{"formula": "Cu at the Σ9 (221)[1-10] symmetric tilt grain boundary in bcc Mo", "case": "substituting for Mo, 1.12 solute atoms per nm²", "xc": "LAK + Landauer transport", "remark": "the same calculation in r2SCAN missed its lab check on pure metals' clean boundaries; may not be converged", "specific resistance added to the clean boundary's [fΩ m²]": -0.042, "specific resistance [fΩ m²]": 0.902, "mean electron reflection probability [%]": 51.0, "Landauer conductance per area [×10¹⁵ S/m²]": 0.5646}
{"formula": "Ru-containing symmetric tilt CSL boundary Σ13 (510)[001] in fcc-Cu", "case": "on Cu sites, solute coverage 1.02 atoms/nm²", "xc": "LDA + Landauer transport", "remark": "the same calculation in r2SCAN missed its lab check on pure metals' clean boundaries; what a magnetic solute adds depends strongly on the functional; the functionals differ on the solute's moment; may not be converged; its magnetic state is unsure", "specific resistance added to the clean boundary's [fΩ m²]": 0.152, "specific resistance [fΩ m²]": 0.260, "mean electron reflection probability [%]": 22.8, "Landauer conductance per area [×10¹⁵ S/m²]": 0.8746}